Calculated properties

Task: estimate the HSE result for a neutral native oxygen interstitial (O<sub>i</sub>) in CuMoO<sub>4</sub> (space group #63) (simulation box of 36 atoms) (remark: doubtful).
Answer: calculated widest gap near the Fermi level 3.370 eV

Task: estimate the HSE result for a neutral native cadmium interstitial (Cd<sub>i</sub>) in ordered Mg<sub>0.2</sub>Cd<sub>0.8</sub>S (space group #119) (simulation box of 30 atoms).
Answer: calculated widest gap near the Fermi level 1.300 eV and calculated gap between filled and empty levels 0.000 eV

Q: What does HISS give for hexagonal GdInO<sub>3</sub>?
A: The calculated widest gap near the Fermi level is 4.150 eV, the calculated gap between filled and empty levels is 4.150 eV and the largest spin moment on one atom is 6.938 μB.

Q: What does HSE give for lead on the aluminum site (Pb<sub>Al</sub>) (site 4 of 5) in ordered In<sub>0.375</sub>Al<sub>0.625</sub>N (space group #8) (1/10 substitution)?
A: The calculated widest gap near the Fermi level is 1.278 eV and the calculated gap between filled and empty levels is 0.000 eV.

Task: estimate the evGW0@PBEsol result for neutral antisite phosphorus on the gallium sublattice (P<sub>Ga</sub>) (next to 4 As) in ordered In<sub>0.2</sub>Ga<sub>0.8</sub>P<sub>0.4</sub>As<sub>0.6</sub> (space group #119) (simulation box of 50 atoms).
Answer: calculated widest gap near the Fermi level 0.720 eV and calculated gap between filled and empty levels 0.421 eV

Q: What does HSE give for Pb substituting for In (site 1 of 3) in In3GaAl3P7 (space group Imm2) (1 in 6)?
A: The calculated widest gap near the Fermi level is 0.964 eV and the calculated gap between filled and empty levels is 0.000 eV.

Q: What does DD-PBE0 give for nitrogen on the oxygen site (N<sub>O</sub>) (next to 1 Cd, 2 Mg and 1 Sn) in ordered Mg<sub>1.5</sub>Cd<sub>0.5</sub>SnO<sub>4</sub> (space group #44) (1/16 substitution) (remark: doubtful: the run may have ended in a false, metastable or unconverged electronic or spin state)?
A: The calculated widest gap near the Fermi level is 0.990 eV, the calculated gap between filled and empty levels is 0.000 eV and the largest spin moment on one atom is 0.596 μB.

Q: What does vdW-DF-cx give for Sr2CaWN4 (space group Pmn21)?
A: The calculated widest gap near the Fermi level is 2.106 eV and the calculated gap between filled and empty levels is 2.106 eV.